Simulation summary

Dichlorobis(cyclopentadienyl)hafnium adsorbed on β-Si3N4(0001) with 6.0 OH and 6.0 NH per nm² (1.50 nm² cell) was studied in optB88-vdW//r²SCAN+rVV10 (remark: not checked against measurements; the slab has a lower form), where its adsorption energy for molecular (undissociated) adsorption, negative if favorable equals -0.89 eV.
Within RPBE, titanium(III) nitride (Fm$\bar{3}$m, no. 225) (pulled along [111] under a steady isostatic pressure of 4 GPa, otherwise free to deform, stress and strain zeroed after pressurization) is found to have a tensile Cauchy stress σ at a strain of 1% of 4.15 GPa, a tensile Cauchy stress σ at a strain of 2.5% of 10.3 GPa, a tensile Cauchy stress σ at a strain of 5% of 20.1 GPa, a tensile Cauchy stress σ at a strain of 7.5% of 29.6 GPa, a tensile Cauchy stress σ at a strain of 10% of 38.7 GPa and a tensile Cauchy stress σ at a strain of 12.5% of 47.3 GPa.
gaseous SiHFBr (name: bromofluorosilyl radical) was studied in ωB97M-V without VV10//ωB97X-D3(BJ), where its permanent electric dipole moment equals 1.22 D.
Within DFT-r2SCAN, complex of one oxygen vacancy and 2 fluorine atoms near the a-HfO$_2$/a-InGaZn$_4$O$_7$ interface (1.8 Å into the a-HfO$_2$ from interface 1) (remark: one site in one model; the defect moves or rebonds away from this site; a lower structure may be missing; not checked against measurements) is found to have an energy gained by binding 2 separate interstitial F atoms from 4.1 Å into a-HfO$_2$ (positive if bound), E$_F$ at the top of the a-InGaZn$_4$O$_7$ valence band of -2.17 eV, an E$_{bind}$ (>0 if bound) with respect to 2 separate F_i at 4.1 Å inside a-HfO$_2$, E$_F$ at the a-InGaZn$_4$O$_7$ mid-gap of 0.10 eV and a binding energy relative to 2 separated F interstitials 4.1 Å deep in amorphous HfO$_2$ (positive for binding), with the Fermi level at the a-InGaZn$_4$O$_7$ CBM of 0.10 eV.
wurtzite Al$_{0.67}$Sc$_{0.33}$N alloyed with Be at 8.33% of the metal sites and O at 8.33% of the non-metal sites (fully relaxed, single Al$_{28}$Sc$_{16}$Be$_4$N$_{44}$O$_4$ SQS) was studied in r²SCAN+rVV10, where its N effective coordination number equals 3.6, its average bond length of N equals 1.916 Å, its O effective coordination number equals 3.1 and its average bond length of O equals 1.903 Å.
Within LC-ωPBE-D3(BJ)/SMD//B3LYP-D4, water-induced Si–H scission in the Si model cluster Si(SiH$_3$)(OH)$_2$-H under aqueous conditions (associative pathway in pure water, 3 extra explicit H2O) (remark: this method missed its lab check; the change with temperature is unreliable) is found to have a log10 of the per-bond transition state theory rate in s⁻¹ at 80 °C in pure H2O of -3.0 and a log10 of the per-bond transition state theory rate in s⁻¹ at 160 °C in pure H2O of -1.7.
The reaction O-[C2H5]* + MoCl5 → O-MoCl4* + [C2H5]Cl at a full inhibitor layer of iodoethane (bound by EtI + H* → C2H5* + HI; 4.5 per nm²) on amorphous Al$_2$O$_3$ film surface with an areal OH density of 7.2/nm² (A = 1.11 nm² per cell) was studied in HSE06-D3(BJ)//r²SCAN+rVV10 (remark: not checked against measurements; one patch of a glass that a learned potential made; the slab has a lower form), where its reaction energy from the separated reactants to the adsorbed products equals -0.89 eV and its reaction energy between isolated reactants and isolated products equals -2.04 eV.
the elementary step AlHI* + * → AlH* + I* on Mo(110) was studied in r²SCAN+rVV10//rev-vdW-DF2 (remark: the same calculation in rev-vdW-DF2 missed its lab check; an adsorbate has partly split), where its intrinsic activation energy of the surface step, from the adsorbed reactant equals 0.04 eV.
Within scalar-relativistic r²SCAN, an isolated pair of neutral Mo and Lu atoms (lowest electronic state found, relative to the separate atoms) (remark: not checked against measurements) is found to have an interatomic potential energy U(r) at r = 0.8 Å of 584.6 eV, an interatomic potential energy U(r) at r = 0.9 Å of 347.1 eV, an interatomic potential energy U(r) at r = 1 Å of 207.9 eV, an interatomic potential energy U(r) at r = 1.1 Å of 126.2 eV, an interatomic potential energy U(r) at r = 1.2 Å of 77.43 eV and an interatomic potential energy U(r) at r = 1.3 Å of 47.64 eV.
Within DFT-r2SCAN, gold dialuminide (Fm$\bar{3}$m, no. 225) (CaF2-type, under uniaxial tensile stress along [100]) is found to have a strain perpendicular to both the pulling direction and [010] at 1% axial extension of -0.4 %, a strain perpendicular to both the pulling direction and [010] at 2.5% axial extension of -1.0 %, a strain perpendicular to both the pulling direction and [010] at 5% axial extension of -1.9 %, a strain perpendicular to both the pulling direction and [010] at 7.5% axial extension of -2.8 %, a strain perpendicular to both the pulling direction and [010] at 10% axial extension of -3.7 % and a strain perpendicular to both the pulling direction and [010] at 12.5% axial extension of -4.4 %.
wurtzite AlN doped with 16.7% Lu on the cation sites ((0001)-oriented film at 0% biaxial strain, single Al$_{40}$Lu$_8$N$_{48}$ special quasirandom structure) was studied in DFT (LDA) (remark: not checked against measurements), where its unit-cell parameter a equals 3.189 Å and its unit-cell parameter c equals 5.004 Å.
the aqueous cleavage of the Si-H bond of Si(AsH2)(SiH3)(OH)-H (a cluster model of silicon with arsenic) by OH⁻ (plus 3 explicit H2O, etchant conc. 1 M, proceeding associatively) was studied in ωB97M-V/SMD//B3LYP-D4 (remark: this method missed its lab check), where its E$_{elec}$(RC) rel. to isolated reactants equals -76.7 kJ mol⁻¹, its electronic energy of transition state 1 (silicon–oxygen bond formation) referenced to the infinitely separated reactants equals -37.2 kJ mol⁻¹, its ΔE$_{elec}$ of the first intermediate (adduct) vs. separated reactants equals -74.1 kJ mol⁻¹, its TS2 electronic energy (Si-H bond breaks, vs. free reactants) equals -18.3 kJ mol⁻¹, its electronic energy of IM2 (bond cleaved, new group attached to the centre) with respect to the isolated reactants equals -40.5 kJ mol⁻¹ and its TS3 electronic energy (H transfer, vs. free reactants) equals -35.9 kJ mol⁻¹.
The reaction SiH3Cl(g) → SiH2Cl* + H* (dissociative adsorption) at two neighbouring rebonded atoms at a step's foot (bare Si and bare Si) on H-covered Si(001)-(2×1) with rebonded SB step edges, apart from the reacting sites (A = 4.73 nm² per surface cell) was studied in r²SCAN+rVV10, where its transition-state interatomic distance of the Si–Si bond made in the reaction equals 3.01 Å, its TS distance between the H and Si atoms that become bonded equals 2.32 Å, its R(Si-H) in the transition-state geometry, bond broken equals 1.51 Å and its lower-bound estimate of the transition structure's imaginary frequency equals 196 cm⁻¹.
Within scalar-relativistic r²SCAN, an isolated pair of neutral P and Os atoms (lowest electronic state found, the interaction energy over the bare nuclei's repulsion) (remark: not checked against measurements) is found to have a screening function χ at an internuclear separation of 0.25 Å of 0.161, a screening function χ at an internuclear separation of 0.3 Å of 0.123, a screening function χ at an internuclear separation of 0.35 Å of 0.0962, a screening function χ at an internuclear separation of 0.4 Å of 0.0764, a screening function χ at an internuclear separation of 0.45 Å of 0.0608 and a screening function χ at an internuclear separation of 0.5 Å of 0.0486.
Within ωB97M-V/SMD//B3LYP-D4, the aqueous cleavage of the Si-O bond of Si(OSiH3)F2-OSiH3 (a cluster model of SiO2) by water (3 further explicit waters, in pure water, associative path) (remark: this method missed its lab check; in ωB97M-V/SMD it lies below a neighboring minimum, so is no barrier from that side) is found to have a G$_{rel}$ of the 2nd TS (H transfer, 25 °C, reference: reactants at infinite separation) of 28.7 kJ mol⁻¹.
the gas-phase dissociative ionization e⁻ + GaH3(NMe3) → GaH3 + NMe3⁺ + 2 e⁻ was studied in B2GP-PLYP-D3(BJ)//ωB97X-D3(BJ) (remark: not checked against measurements), where its thermochemical threshold E$_{th}$(0 K) equals 8.84 eV.
the gas-phase dissociative ionization e⁻ + C2F3Br → CF2CBr + F⁺ + 2 e⁻ (parent molecule: bromotrifluoroethylene) was studied in r²SCAN-D4//ωB97X-D3(BJ), where its thermochemical threshold E$_{th}$(0 K) equals 22.40 eV.
the gas-phase ion-pair formation e⁻ + BMe2(SMe) → BMe2⁺ + SMe⁻ + e⁻ was studied in CCSD(T)//ωB97X-D3(BJ) (remark: not checked against measurements), where its thermochemical threshold E$_{th}$(0 K) equals 8.84 eV.
the 180° domain wall on (10-10) in wurtzite Al0.667Mg0.167Zr0.167N (the zigzag inversion boundary IDB*, one random arrangement of 216 sites) was studied in LDA on r²SCAN+rVV10 geometries (remark: not checked against measurements), where its domain wall energy equals 169 mJ/m² and its mean E$_b$ for domain wall motion by one step, wall kept flat equals 290 mJ/m².
Within optB88-vdW//rev-vdW-DF2, Al/Ir-terminated IrAl(110) with adsorbed HN(CH$_3$)$_2$ (remark: the same calculation in rev-vdW-DF2 missed its lab check) is found to have an adsorption energy, with more negative values meaning stronger binding of -1.26 eV and a formation energy (gas-phase references: CH$_4$, NH$_3$, H$_2$) of 0.62 eV.
Within ωB97M-V//r²SCAN+rVV10, the reaction [C2H3O2]* + TiCl4 → Cl* + [C2H3O2]TiCl3 at a full inhibitor layer of acetic acid (bound by AcOH + OH* → C2H3O2* + H2O; 3.4 per nm²), less one molecule per cell, on amorphous SiO$_2$ film surface with an areal OH density of 4.1/nm² (A = 1.45 nm² per cell) (remark: not checked against measurements; one patch of a glass that a learned potential made; the slab has a lower form) is found to have a reaction energy from the separated reactants to the adsorbed products of -0.65 eV and a reaction energy between isolated reactants and isolated products of 0.32 eV.
The reaction HfCp(NMe2)3 → C11H22HfN3* + H* (by C-H scission; HfCp(NMe2)3 = (cyclopentadienyl)tris(dimethylamido)hafnium) at a full inhibitor layer of iodoethane (bound by EtI → C2H4* + I* + ½ H2; 2.7 per nm²) on bare W(110) (1.48 nm² cell, gas at 10 Pa) was studied in transition-state theory on optB88-vdW//r²SCAN+rVV10 (remark: not checked against measurements; a product has no bond to the surface, and might desorb; an unconfirmed saddle; assumes that the H is carried off; the inhibitors move aside, over an unknown barrier; with estimated vibrations), where its log10 of the net turnover frequency in s⁻¹ at 150 °C, neglecting competing reactions equals -4.8, its log10 of the net turnover frequency in s⁻¹ at 250 °C, neglecting competing reactions equals -5.3 and its log10 of the net turnover frequency in s⁻¹ at 350 °C, neglecting competing reactions equals -5.5.
the gas-phase dissociative ionization e⁻ + GeHFCl → GeHCl + F⁺ + 2 e⁻ was studied in CCSD(T)//ωB97X-D3(BJ) (remark: not checked against measurements), where its thermochemical threshold E$_{th}$(0 K) equals 21.13 eV.
Within ωB97M-V/C-PCM//B3LYP-D4, Si–N acid hydrolysis with H$_3$O⁺(aq) at SiF$_2$-NH in cyclo-SiF$_2$NH(SiH$_2$NH)$_2$ (Si3N4 cluster model) (plus 3 explicit H2O, etchant conc. 1 M, proceeding associatively) (remark: this method missed its lab check; the change with temperature is unreliable; ωB97M-V's Si-N barriers are far below those from measured etch rates) is found to have a log10(k$_{Eyring}$/s⁻¹) per bond at 80 °C with 1 mol/L etchant of 2.0 and a log10(k$_{Eyring}$/s⁻¹) per bond at 160 °C with 1 mol/L etchant of 1.9.
structurally amorphous HfN (melt-quench model) was studied in LDA on PBEsol geometries (remark: a learned potential made the glass), where its N(E$_F$) equals 0.31 states/(eV atom) and its energy above the Fm-3m crystal equals 0.534 eV/atom.
Within r²SCAN+rVV10, rutile-type TiO$_2$ with 1 Al and 1 Ta substituted on the Ti sublattice per 8-formula-unit cell (pseudomorphic (110) film on SnO$_2$, lowest-energy arrangement identified, monoclinic Cm, parent rutile axes, a ≤ b) (remark: not checked against measurements; functionals give different space groups; for one orientation of the dopants) is found to have a cell parameter a of 4.599 Å, a b-axis length of 4.599 Å, a c-axis length of 3.201 Å, a volume per formula unit of 33.76 Å^3 and a maximum angular distortion of the unit cell from 90° of 4.1 degrees.
CaCu5-type Cu$_5$La (P6/mmm, no. 191) (r2SCAN-relaxed structure) was studied in DFT-PBEsol, where its Sharvin conductance per unit area through the (0001) plane equals 0.904 ×10¹⁵ S/m², its Sharvin conductance per unit area through the (10$\bar{1}$0) plane equals 0.591 ×10¹⁵ S/m², its Sharvin conductance per unit area through the (11$\bar{2}$0) plane equals 0.601 ×10¹⁵ S/m² and its Sharvin conductance per unit area through the (10$\bar{1}$1) plane equals 0.836 ×10¹⁵ S/m².
A cobalt atom occupying a zirconium lattice site (Co$_\text{Zr}$) in monoclinic zirconium(IV) oxide (P2$_1$/c, no. 14) (net spin moment: 5 μB for charge 0, 4 μB for charge -1) was studied in DFT-HSE06 (remark: from an extrapolated curve; such values missed their lab check), where its lattice relaxation energy in charge state 0, starting from the relaxed structure of charge state -1 equals 1.08 eV and its electron–phonon coupling strength (Huang–Rhys factor) in charge state 0, from the geometry of charge state -1 equals 29.
O substituting for one Rh atom 0.7 Å beneath the stepped Rh(211) surface (O shifts off the site during geometry optimization) was studied in r²SCAN+rVV10 on rescaled rev-vdW-DF2 geometries (remark: the same calculation in rev-vdW-DF2 missed its lab check on pure metals; the slab may have a lower magnetic state; metastable, as the impurity lies lower away from the site), where its E$_f$(O_Rh) referenced to H$_2$O(g) − H$_2$(g) and solid Rh equals 1.82 eV and its E$_{seg}$ (vs. equivalent site 4.5 Å deep, negative when this site is preferred) equals -1.81 eV.
An In atom (neighbours O at 2.12, 2.18, 2.21 and 2.21 Å; H at 1.80 Å; nearest metal In at 3.26 Å; 1.8 Å from the defect) at an O vacancy holding one H (charge 0; as H on metal; the missing O was bonded to 3 In; nearest metals In at 2.1 Å, In at 2.5 Å, In at 2.5 Å, In at 3.3 Å and In at 3.6 Å) in am-In$_2$O$_3$ was studied in LAK on r²SCAN geometries (remark: a learned potential made the glass; it may ionize in a larger cell; this form is never the stable one in HSE06), where its atomic s spin population ρ$_s$ in the PAW sphere equals 0.015 electrons, its p-electron spin moment of the atom within its PAW sphere equals 0.018 electrons and its d contribution to the atomic spin moment inside the PAW sphere equals 0.002 electrons.
The reaction Si2H6(g) → Si2H5* + H* (dissociative adsorption) at the two atoms of one dimer (bare Si and bare Si) on clean Si(001)-(2×1) with a single subsurface P dopant atom just under the site (A = 2.36 nm² per surface cell) was studied in transition-state theory on r²SCAN+rVV10 (remark: this method missed its lab check on barriers), where its lg(r/s⁻¹) per free surface site, gas → TS, 1 Torr, 400 °C equals 3.0, its lg(r/s⁻¹) per free surface site, gas → TS, 1 Torr, 600 °C equals 2.9, its lg(r/s⁻¹) per free surface site, gas → TS, 1 Torr, 800 °C equals 2.8, its lg(r/s⁻¹) per free surface site, gas → TS, 1 Torr, 1000 °C equals 2.8, its common logarithm of the rate constant in s⁻¹ for the adsorbed reactant to cross the barrier at 400 °C equals 9.7 and its common logarithm of the rate constant in s⁻¹ for the adsorbed reactant to cross the barrier at 600 °C equals 10.4.
Within B3LYP-D4/C-PCM, the first transition state in the aqueous cleavage of the Si-C bond of Si(OH)3-CH2SiH3 (a cluster model of SiC or SiCO) by OH⁻ (4 further explicit waters, etchant at 1 mol/L, associative path; at this point: Si-O forms and H transfer) is found to have a Si–C distance to the leaving group of 1.862 Å, an absolute value of the imaginary frequency of 196 cm⁻¹, a forming Si–O bond distance of 2.327 Å and an angle between the forming bond and the leaving-group bond of 86 degrees.